Formula; System; Functional; Remark; Log10 of the net rate per site in s⁻¹, ignoring competing reactions (150 °C); Log10 of the net rate per site in s⁻¹, ignoring competing reactions (250 °C); Log10 of the net rate per site in s⁻¹, ignoring competing reactions (350 °C); Log10 of the net rate per site in s⁻¹, ignoring competing reactions (450 °C)
bare a-Al2O3; reaction SiMe3(NMe2) → SiC4H12N* + CH3* (SiMe3(NMe2) = (dimethylamino)trimethylsilane), supercell area 1.11 nm², p_gas = 10 Pa; transition-state theory on optB88-vdW//r²SCAN+rVV10; "r2SCAN+rVV10 missed its lab check on sticking probabilities; one patch of a glass that a learned potential made; the product can fall back, so it assumes a further step that takes 1 s"; -0.3; 2.0; 3.0; 1.1